Simulation summary

With hybrid DFT (HSE06), we obtain for interstitial Li in ZrSiO4 [I41/amd] (in the lowest form on its migration path) (remark: not checked against measurements) a min eig(Pij), elastic dipole tensor, q = +1, EF − E_VBM = 0 (positive for expansion) of 1.9 eV, a middle of the three eigenvalues of the elastic dipole P, charge state q = +1, Fermi level pinned at the VBM, P > 0 for expansion of 5.7 eV and a highest elastic dipole principal value for the defect with charge +1, Fermi level at the top of the valence band (expansion positive) of 7.1 eV.
Calculations on an oxygen interstitial adjacent to indium at the gallium position in monoclinic gallium oxide (energetically preferred configuration in each charge state) with hybrid DFT (HSE06) (remark: not checked against measurements) yield a min eig(Pij), elastic dipole tensor, q = -2, EF − E_VBM = 0 (positive for expansion) of 5.8 eV, a middle of the three eigenvalues of the elastic dipole P, charge state q = -2, Fermi level pinned at the VBM, P > 0 for expansion of 22.9 eV and a highest elastic dipole principal value for the defect with charge -2, Fermi level at the top of the valence band (expansion positive) of 26.7 eV.
With DD-r2SCAN, we obtain for Ga on In's site next to a vacancy of In in bixbyite In2O3 [Ia-3] (in its lowest form at each charge) (remark: not checked against measurements) a min eig(Pij), elastic dipole tensor, q = -3, EF − E_VBM = 0 (positive for expansion) of -1.6 eV, a middle of the three eigenvalues of the elastic dipole P, charge state q = -3, Fermi level pinned at the VBM, P > 0 for expansion of -0.5 eV and a highest elastic dipole principal value for the defect with charge -3, Fermi level at the top of the valence band (expansion positive) of 5.7 eV.
With hybrid DFT (HSE06), we obtain for tantalum at the hafnium position adjacent to silicon at the hafnium position in monoclinic hafnium oxide [P2_1/c, no. 14] (energetically preferred configuration in each charge state) (remark: the supercell may bias an open shell's anisotropy; not checked against measurements) a lowest eigenvalue of the elastic dipole tensor in charge state 0 (positive for lattice expansion) of -8.5 eV, an intermediate principal elastic dipole component, charge 0 (sign convention: positive = expansive) of -0.8 eV and a maximum eigenvalue of the elastic dipole tensor Pij for q = 0 (positive = expansive) of 0.9 eV.
With DFT (PBEsol), we obtain for interstitial As in BN [F-43m] (in the lowest form on its migration path) (remark: a rival form or path lies close; not checked against measurements) a min eig(Pij), elastic dipole tensor, q = -1, EF − E_VBM = 0 (positive for expansion) of 44.2 eV, a middle of the three eigenvalues of the elastic dipole P, charge state q = -1, Fermi level pinned at the VBM, P > 0 for expansion of 49.0 eV and a highest elastic dipole principal value for the defect with charge -1, Fermi level at the top of the valence band (expansion positive) of 78.7 eV.
With hybrid DFT (HSE06), we obtain for scandium at the hafnium position adjacent to nitrogen at the oxygen position in ordered Hf0.5Zr0.5O2 [Pc, no. 7] (ordered alloy, lowest-energy configuration for each charge state) (remark: the supercell may bias an open shell's anisotropy; not checked against measurements) a min eig(Pij), elastic dipole tensor, q = +1, EF − E_VBM = 0 (positive for expansion) of 0.5 eV, a middle of the three eigenvalues of the elastic dipole P, charge state q = +1, Fermi level pinned at the VBM, P > 0 for expansion of 6.5 eV and a highest elastic dipole principal value for the defect with charge +1, Fermi level at the top of the valence band (expansion positive) of 12.0 eV.
Calculations on As on C's site next to Be on C's site in C [Fd-3m] (in its lowest form at each charge) with DFT (r2SCAN) yield a min eig(Pij), elastic dipole tensor, q = +1, EF − E_VBM = 0 (positive for expansion) of 7.2 eV, a middle of the three eigenvalues of the elastic dipole P, charge state q = +1, Fermi level pinned at the VBM, P > 0 for expansion of 44.1 eV and a highest elastic dipole principal value for the defect with charge +1, Fermi level at the top of the valence band (expansion positive) of 44.1 eV.
With HSEsol, we obtain for scandium at the aluminum position in α-alumina [R-3c, no. 167] (energetically preferred configuration in each charge state) (remark: not checked against measurements) a lowest eigenvalue of the elastic dipole tensor in charge state 0 (positive for lattice expansion) of 10.4 eV, an intermediate principal elastic dipole component, charge 0 (sign convention: positive = expansive) of 13.6 eV and a maximum eigenvalue of the elastic dipole tensor Pij for q = 0 (positive = expansive) of 13.6 eV.
Calculations on interstitial Be in rutile GeO2 [P42/mnm] (in the lowest form on its migration path) with hybrid DFT (HSE06) (remark: not checked against measurements) yield a min eig(Pij), elastic dipole tensor, q = +2, EF − E_VBM = 0 (positive for expansion) of 7.2 eV, a middle of the three eigenvalues of the elastic dipole P, charge state q = +2, Fermi level pinned at the VBM, P > 0 for expansion of 11.6 eV and a highest elastic dipole principal value for the defect with charge +2, Fermi level at the top of the valence band (expansion positive) of 11.6 eV.
With DD-r2SCAN, we obtain for nitrogen at the oxygen position adjacent to nitrogen at the oxygen position in Cu2O (cuprous oxide) [Pn-3m, no. 224] (energetically preferred configuration in each charge state) (remark: the spin is unsure; the supercell may bias an open shell's anisotropy; not checked against measurements) a lowest eigenvalue of the elastic dipole tensor in charge state 0 (positive for lattice expansion) of -2.9 eV, an intermediate principal elastic dipole component, charge 0 (sign convention: positive = expansive) of -2.7 eV and a maximum eigenvalue of the elastic dipole tensor Pij for q = 0 (positive = expansive) of -0.9 eV.
Calculations on a nickel interstitial in InP (indium phosphide) (in the most stable geometry along its diffusion pathway) with DFT (PBEsol) (remark: the same calculation in r2SCAN missed its lab check) yield a lowest eigenvalue of the elastic dipole tensor in charge state 0 (positive for lattice expansion) of 0.0 eV, an intermediate principal elastic dipole component, charge 0 (sign convention: positive = expansive) of 0.0 eV and a maximum eigenvalue of the elastic dipole tensor Pij for q = 0 (positive = expansive) of 4.5 eV.
Calculations on a nitrogen interstitial adjacent to titanium at the silicon position in 4H-silicon carbide (energetically preferred configuration in each charge state) with hybrid DFT (HSE06) (remark: not checked against measurements) yield a min eig(Pij), elastic dipole tensor, q = -1, EF − E_VBM = 0 (positive for expansion) of 11.6 eV, a middle of the three eigenvalues of the elastic dipole P, charge state q = -1, Fermi level pinned at the VBM, P > 0 for expansion of 18.6 eV and a highest elastic dipole principal value for the defect with charge -1, Fermi level at the top of the valence band (expansion positive) of 41.6 eV.
Calculations on a substitutional antimony atom adjacent to a substitutional phosphorus atom in Ge (germanium) (energetically preferred configuration in each charge state) with DD-r2SCAN yield a lowest eigenvalue of the elastic dipole tensor in charge state 0 (positive for lattice expansion) of 1.4 eV, an intermediate principal elastic dipole component, charge 0 (sign convention: positive = expansive) of 1.4 eV and a maximum eigenvalue of the elastic dipole tensor Pij for q = 0 (positive = expansive) of 10.1 eV.
Calculations on fluorine at the oxygen position adjacent to fluorine at the oxygen position in Si2N2O (disilicon dinitride oxide) [Cmc2_1, no. 36] (energetically preferred configuration in each charge state) with DFT (r2SCAN) (remark: the pair may not be bound; not checked against measurements) yield a min eig(Pij), elastic dipole tensor, q = +2, EF − E_VBM = 0 (positive for expansion) of -9.7 eV, a middle of the three eigenvalues of the elastic dipole P, charge state q = +2, Fermi level pinned at the VBM, P > 0 for expansion of -1.2 eV and a highest elastic dipole principal value for the defect with charge +2, Fermi level at the top of the valence band (expansion positive) of 2.0 eV.
With DFT (r2SCAN), we obtain for Hf on Al's site next to interstitial N in wurtzite AlN [P63mc] (in its lowest form at each charge) (remark: not checked against measurements) a min eig(Pij), elastic dipole tensor, q = -2, EF − E_VBM = 0 (positive for expansion) of 3.4 eV, a middle of the three eigenvalues of the elastic dipole P, charge state q = -2, Fermi level pinned at the VBM, P > 0 for expansion of 30.6 eV and a highest elastic dipole principal value for the defect with charge -2, Fermi level at the top of the valence band (expansion positive) of 37.5 eV.
With hybrid DFT (HSE06), we obtain for a chromium interstitial in wurtzite beryllium oxide (in the most stable geometry along its diffusion pathway) (remark: a rival form or path lies close; the supercell may bias an open shell's anisotropy; not checked against measurements) a min eig(Pij), elastic dipole tensor, q = +3, EF − E_VBM = 0 (positive for expansion) of 17.9 eV, a middle of the three eigenvalues of the elastic dipole P, charge state q = +3, Fermi level pinned at the VBM, P > 0 for expansion of 17.9 eV and a highest elastic dipole principal value for the defect with charge +3, Fermi level at the top of the valence band (expansion positive) of 44.7 eV.